Calculated properties

With G0W0@ωB97X-D3(BJ)//ωB97X-D3(BJ), we obtain for gaseous CoI (name: cobalt monoiodide) (remark: not checked against measurements) an electron binding energy of occupied level 1, numbered downward from the highest with degenerate levels taken together of 8.2 eV, an electron binding energy of occupied level 2, numbered downward from the highest with degenerate levels taken together of 8.6 eV, an electron binding energy of occupied level 3, numbered downward from the highest with degenerate levels taken together of 8.9 eV, an electron binding energy of occupied level 4, numbered downward from the highest with degenerate levels taken together of 9.4 eV, an electron binding energy of occupied level 5, numbered downward from the highest with degenerate levels taken together of 9.4 eV and an electron binding energy of occupied level 6, numbered downward from the highest with degenerate levels taken together of 10.4 eV.
Calculations on an In atom (bonded to 5 O and 1 H; to 6 O without the defect; 2.40 Å from the defect) at interstitial H (charge -1; as H on metal; nearest metals In at 2.1 Å, In at 2.2 Å, In at 2.4 Å, In at 2.5 Å and In at 3.2 Å) in a-In2O3 with r2SCAN (remark: such values missed their lab check, which had only other elements; a learned potential made the glass; usually not the lowest form at this charge; includes a lasting rearrangement of the glass) yield a ¹¹⁵In nuclear quadrupole coupling constant (C_Q) of 144 MHz and a quadrupole asymmetry parameter η of 0.42.
With one-shot HSE06 on r2SCAN+rVV10 orbitals and geometries, we obtain for a c-HfO2 (100) slab in vacuum (Fm-3m, 6 cation layers) (surface loading of 2 H2O for every 25 Å² of each face) (remark: not checked against measurements) an energy of the parent bulk crystal relative to the bulk monoclinic (P21/c) phase of 238.1 meV per cation.
With r2SCAN+rVV10, we obtain for the reaction O-W(NtBu)2(NMe2)* + NH2 → O-W(NtBu)2(NMeCH2)* + NH3 (hydrogen abstraction by a radical; following O-H* + W(NtBu)2(NMe2)2 → O-W(NtBu)2(NMe2)* + HNMe2; the grafted W is bonded to one O of the surface) on α-cristobalite SiO2(101) with 4.9 single silanols per nm² (1.63 nm² cell) a saddle-point distance R(N···H) of the bond formed in the reaction of 1.47 angstrom, a TS bond length of the scissile C-H bond of 1.21 angstrom and an imaginary wavenumber of the transition state (lower limit) of 591 cm-1.
With r2SCAN on r2SCAN+rVV10 geometries, we obtain for the reaction Si-O + H2S → Si-SH + H-O of one molecule with one Si-O bond in FSG (SiOF) with 7 at.% F (modeled as Si36F8O68) (at one 1.59 Å bond picked as typical, with the attacked Si bonded to 1 F and 3 O, and the leaving O to 2 Si at an angle of 153° to the bond) (remark: the same calculation in r2SCAN+rVV10 missed its lab check on reaction energies; the glass is a bond-switching model; the attacked bond doesn't fully break) a net reaction energy E_rxn (reference: molecule in vacuum and empty glass matrix, negative values favorable) of 1.65 eV.
With HSE06, we obtain for O-vacancy defect near the interface between GeO2 and Ge(111) (2-coordinated site (all Ge) in amorphous GeO2, 0.6 Å away from interface 1) (remark: one site in one model) a net magnetic moment (spin only) in charge state -1 of 1 μB, a shortest Ge-Ge distance across the vacancy in charge state -1 of 2.63 angstrom and a largest Hirshfeld-projected spin on any one atom, an Ge atom, charge state -1 of 0.19 μB.
Calculations on a free-standing (101) film of 6 cation layers cut from tetragonal (P42/nmc) ZrO2 (indexed on a 3.6 × 3.6 × 5.2 Å cell, bare, doped with 1 Y for Zr and 1 interstitial H per 45 Å² cell, dopants in the middle layers) with PBEsol on r2SCAN+rVV10 geometries (remark: not checked against measurements; the doped film is only metastable) yield a dissolution energy of bixbyite Y2O3 and H2O in the host, releasing monoclinic ZrO2 of 0.148 eV per Y and an absolute value of the change in the vacuum potential jump on dopant incorporation of 0.30 eV.
Calculations on substitutional Rh at a top-layer Si site of the Si/Ti-terminated Ti5Si3(0001) surface with rev-vdW-DF2 yield a Rh height above the topmost atoms of the clean surface of -0.02 angstrom, an off-site displacement of Rh of 0.07 angstrom, a distance between Rh and the closest Ti atom of 2.47 angstrom, a net Bader charge of Rh of -1.39 e and a maximum host-atom displacement of 0.33 angstrom.
With PBE0-D3(BJ)//ωB97X-D3(BJ), we obtain for the gas-phase ion-pair formation e⁻ + Ru(vtms)(CO)4 → Ru(CO)4⁻ + SiMe3(vinyl)⁺ + e⁻ (vtms: vinyltrimethylsilane) (remark: not checked against measurements) a thermochemical threshold at 0 K of 8.26 eV.
With ωB97M-V//ωB97X-D3(BJ), we obtain for the gas-phase dissociation SiMe3(hfac)⁺ (in loosely held pieces) → SiMe3 + hfac⁺ (rearranged) (hfac: hexafluoroacetylacetonato) (remark: not checked against measurements) a ΔE_diss(0 K) of 6.20 eV.
Calculations on an O atom (of a hydroxyl; neighbours In at 2.19 Å (which has 5 O), In at 2.19 Å (6 O), In at 2.25 Å (5 O); H at 0.969 Å; 0.97 Å from the defect) at interstitial H (charge +1; as a hydroxyl; nearest metals In at 2.5 Å, In at 2.6 Å, In at 2.7 Å, Ga at 2.7 Å and Zn at 3.0 Å) in In-Ga-Zn oxide (amorphous, 5:1:6 metal atomic ratio) (broadened by 1 eV, energy scale aligned to the experimental peak of ZnO) with r2SCAN with half a core hole (remark: such values missed their lab check; a learned potential made the glass) yield a rising-edge energy at 0.25 Mb in the O K-edge absorption spectrum of 533.80 eV, an O K-edge absorption centroid position in the 528–548 eV window of 539.91 eV, a location of the 1st of 3 maxima in the O K-edge absorption cross-section of 536.1 eV, an O K-edge absorption peak energy (2nd of 3 peaks) of 539.7 eV and a hν at O K-edge XAS peak 3 of 3 of 542.2 eV.
With r2SCAN, we obtain for an O atom (neighbours In at 2.11 Å (which has 5 O), In at 2.11 Å (4 O), In at 2.13 Å (6 O), Zn at 2.23 Å (3 O); 2.64 Å from the defect) at an O vacancy with one H 2.9 Å away (charge 0; as H on metal; the missing O was bonded to 3 In and 1 Zn; the metals nearest to the vacant site are In at 2.1 Å, In at 2.2 Å, Zn at 2.3 Å, In at 2.3 Å and In at 3.6 Å) in amorphous In-Ga-Zn oxide (In:Ga:Zn = 4:1:1) (remark: a learned potential made the glass; it may ionize in a larger cell; this form is never the stable one in HSE06) an integrated s spin density within the atom's PAW sphere of 0.009 electrons and a spin-up minus spin-down p occupancy of the atom's PAW sphere of 0.036 electrons.
With r2SCAN-D4//ωB97X-D3(BJ), we obtain for the complex of Al(CH3)2Cl with atomic fluorine that precedes the gas-phase abstraction yielding Al(CH2)(CH3)Cl and HF (spin doublet) (remark: not checked against measurements) a relative enthalpy ΔH at 298 K (isolated reactants taken as zero) of -365.0 kJ/mol.
With PBEsol on r2SCAN geometries, we obtain for an extra Mo atom in amorphous GeSe (Fermi level at mid-gap) (remark: not checked against measurements; a learned potential made the glass; no lower charge was tried) a thermodynamically stable charge state of 1 e.
With rev-vdW-DF2, we obtain for the band of the bend of SiH bonded to two Ge and Si (the lower in wavenumber of 2 such; one mode per cell) at the reacting site before the step H* + H* → H2(g) (at neighbouring atoms of two dimers in one row (Si-H and Si-H)) on otherwise clean Si0.25Ge0.75(001)-2×1 (simulation cell of 2.5 nm²) (remark: not checked against measurements) a surface-normal component of the infrared intensity per cell of 0.0 km/mol.
With rev-vdW-DF2, we obtain for the band of the O-H stretch of hydrogen-bonded OH bonded to Ga and In (one mode per cell) at the reacting site before the step O-MoO2Cl* + H2O → O-MoO2(OH)* + HCl (earlier: MoO2Cl2 binds at O-H and loses Cl as HCl) on a-InGaZnO4 surface at a coverage of 6.9 OH/nm² (simulation cell of 1.2 nm²) (remark: not checked against measurements; one small patch, and a learned potential made the glass) a surface-normal component of the infrared intensity per cell of 89 km/mol.
With rev-vdW-DF2, we obtain for the surface reaction SiHF2(a) → SiF2(a) + H(a) on the Si termination of HfSi(210) (unit cell axes b < c < a) (remark: not checked against measurements) a reaction energy with each species adsorbed separately of 0.07 eV.
With r2SCAN, we obtain for interstitial H in amorphous Sn-Zn oxide (Sn:Zn = 1:2) (remark: a learned potential made the glass; not checked against measurements; the RPA puts such levels lower in energy; some of its traps are shallow in r2SCAN, and may ionise in a larger cell) a standard deviation of the (+1/-1) charge transition level over sites of 0.25 eV, a spread (1σ) of the +1/-1 defect transition level over sites, once any downhill hop has occurred in each charge state of 0.25 eV and an RMS deviation of the transition level E(+1/-1) from its site average (only the hydride considered at q = -1) of 0.24 eV.
With r2SCAN+rVV10, we obtain for the etch step CHF3(g) → CHF2 (on 2 Ru) + F (on 1 Ru) (CHF3 breaking its C-F bond) on clean Ru(0001) surface (cell area 1.01 nm²) (remark: not checked against measurements; a lower path may exist; its electronic state is in doubt) an energy barrier from the adsorbed state of 1.67 eV, an E_TS relative to the separated reactants of 1.40 eV, a reverse activation energy of 2.19 eV and an overall activation barrier (maximum energy increase from any state to a subsequent one) of 1.67 eV.
With HSE06, we obtain for nitrogen replacing carbon complexed with the silicon vacancy (NC–VSi) in β-silicon carbide (most favourable atomic arrangement for each defect charge) (remark: the spin is unsure; not checked against measurements) a formation energy relative to the unstrained crystal at -1.5% hydrostatic volume strain, charge -1, Fermi energy at the valence band edge of -12 meV, a formation energy relative to the unstrained crystal at +1.5% hydrostatic volume strain, charge -1, Fermi energy at the valence band edge of -2 meV, a ΔE_f at -2% biaxial strain in the (001) plane, lowest-energy defect orientation, q = -1, E_F = E_VBM of -168 meV, a ΔE_f at +2% biaxial strain in the (001) plane, lowest-energy defect orientation, q = -1, E_F = E_VBM of -205 meV, a change in defect formation energy at -1% strain under uniaxial stress along [110] for charge state -1, most favorable orientation, Fermi level at the VBM of -116 meV and a change in defect formation energy at +1% strain under uniaxial stress along [110] for charge state -1, most favorable orientation, Fermi level at the VBM of -79 meV.
With r2SCAN, we obtain for an In atom (bonded to 5 O; 2.96 Å from the defect) at interstitial H (charge -1; as a hydroxyl; nearest metals Zn at 2.4 Å, In at 2.5 Å, Zn at 2.8 Å, Zn at 2.8 Å and Zn at 2.9 Å) in a-In-Zn-O (cation ratio In:Zn = 2:1) (remark: such values missed their lab check, which had only other elements; a learned potential made the glass; it may ionize in a larger cell; metals trap two of the electrons, and in HSE06 such forms are almost never as stable as charge +1; includes a lasting rearrangement of the glass) a ¹¹⁵In nuclear quadrupole coupling constant (C_Q) of -128 MHz and a quadrupole asymmetry parameter η of 0.51.
With HSE06 on r2SCAN geometries, we obtain for crystalline BP (F-43m) containing 3.12 C_B impurities per hundred B sites (1.3×10²¹ cm⁻³) (regularly spaced neutral dopants, constrained to the pristine r2SCAN cell, no SO coupling) (remark: not checked against measurements) a doping-induced shift of the lowest level of the split conduction band edge of -0.175 eV, a spectral weight of the lowest level formed by splitting of the conduction band edge E_c of 78 %, an energy of the second-lowest split conduction-band-edge level in the doped crystal relative to the undoped edge of 0.047 eV and a spectral weight of the second-lowest level of the split conduction band edge of 15 %.
Calculations on the 10 O atoms (those within 4 Å of the defect) at an O vacancy (charge +2; the missing O was bonded to 1 In and 3 Ga; nearest metals Ga at 1.8 Å, Ga at 2.3 Å, In at 2.8 Å, Ga at 3.2 Å and Ga at 3.5 Å) in a-In-Ga-O (cation ratio In:Ga = 1:2) with r2SCAN (remark: not checked against measurements; a learned potential made the glass; without the cell's charged background, about 0.2 eV higher per unit of positive charge) yield a mean O 1s binding energy shift in the initial-state approximation, relative to the same atoms without the defect of -0.07 eV.
Calculations on the reaction Ga(dmae)* + F* + Hdmae(g) → Ga(dmae)2* + HF(g) (dmae = 2-dimethylaminoethoxide) at a top Ga atom (originally bonded to 5 F) on GaF3(01-12) at its fivefold site (cell area 2.01 nm²) with rev-vdW-DF2//r2SCAN+rVV10 (remark: not checked against measurements; a state may be metastable) yield a reaction energy of the ligand's uptake of -0.93 eV.
With PBEsol on HSE06 geometries, we obtain for rhodium replacing gallium (RhGa) in beta-gallia in C2/m, #12 (charge +2, spin 1, on the Ga site with 6 O at a mean 2.00 Å, about Cs symmetry, nucleus: Ga with 4 O at 1.81 to 1.91 Å, 3.41 Å from the atom with the most spin, mean of 2 alike) a ⁶⁹Ga quadrupolar coupling constant C_Q of 25.9 MHz and a net unpaired spin inside the atomic Voronoi polyhedron of 0.001 electrons.
Calculations on iridium replacing aluminum (IrAl) in ordered In0.75Al0.25As in P-43m, #215 (alloy with ordered site occupancies) with r2SCAN+rVV10 with HSE06 band edges (remark: a charge may not be stable) yield a minimum stable charge state of -1 e.
With r2SCAN+rVV10, we obtain for polar orthorhombic (Pca21) HfO2 with Gd on 12.5% of the cation sites and compensating vacancies on 3.12% of the O sites ((001) film at 0% biaxial strain, one quasi-random Hf28Gd4O62 cell, uniform polarization reversal with the polar and spacer layers swapping roles) (remark: this method missed its lab check; real films switch at far lower fields) an intrinsic switching field from the maximum slope of the energy path, forward of 9.9 MV/cm and an E_c (intrinsic, max. path slope, backward) of 2.2 MV/cm.
Calculations on the reaction Co(acac)2* → Co(CH3C(O)CHC(CH2)O)(acac)* + H* on Co/Si-terminated CoSi(100) precovered with 2.6 N(CH3)2 per nm² (1.56 nm² cell, acac: acetylacetonate) with RPBE//rev-vdW-DF2 (remark: the reactant is unbound in this method, so this means little) yield an E_a from the adsorbed reactant of 1.52 eV.
Calculations on gaseous Ru(PF3)5 (name: pentakis(trifluorophosphine)ruthenium) with binary-encounter-Bethe (BEB) theory on Hartree-Fock orbitals with an ωB97M-V threshold (remark: not checked against measurements) yield a total electron impact ionisation cross-section at 10 eV of 0.229 Å², a total electron impact ionisation cross-section at 12 eV of 0.750 Å², a total electron impact ionisation cross-section at 15 eV of 1.66 Å², a total electron impact ionisation cross-section at 20 eV of 3.90 Å², a total electron impact ionisation cross-section at 30 eV of 11.8 Å² and a total electron impact ionisation cross-section at 50 eV of 21.6 Å².
Calculations on a loss peak (mostly the Si-H stretch of SiH bonded to three Si) in the infrared difference spectrum (after less before, reacting groups only, field normal to the surface, 20 cm-1 line width) of the step H2O(g) → OH* + H* (at two bonded surface atoms (bare Si and bare Si)) on Si(110) slab with H atoms on the remaining surface sites (simulation cell of 1.3 nm²) with r2SCAN+rVV10 (remark: not checked against measurements; the product may have lower forms) yield a loss of infrared intensity per cell, expressed as that of a single line of equal height of 2.3 km/mol.
Calculations on manganese replacing silicon (MnSi) in palladium silicide (Pd2Si) in P-62m, #189 (lowest-energy inequivalent site, rich limits bounded by the elemental phases or spontaneous vacancy formation, competing compounds not considered) with r2SCAN (remark: not checked against measurements) yield a heat of solution of bulk manganese at the Pd-rich limit of -1.22 eV and a heat of solution of bulk manganese at the Si-rich limit of 0.85 eV.
Calculations on the gas-phase reaction ScBr3 + CH3CH2OH → Sc(CH3CH2O)Br2 + HBr with collision-limit rate theory on ωB97M-V//ωB97X-D3(BJ) (remark: this method missed its lab check on rates; no saddle was found, and the real rate may be far lower; the pair may be trapped as a complex) yield an upper limit to log10 of the reaction efficiency k/k_coll at 100 °C (high-pressure limit) of -1.0, an upper limit to log10 of the reaction efficiency k/k_coll at 200 °C (high-pressure limit) of -1.0, an upper limit to log10 of the reaction efficiency k/k_coll at 300 °C (high-pressure limit) of -0.9 and an upper limit to log10 of the reaction efficiency k/k_coll at 400 °C (high-pressure limit) of -0.9.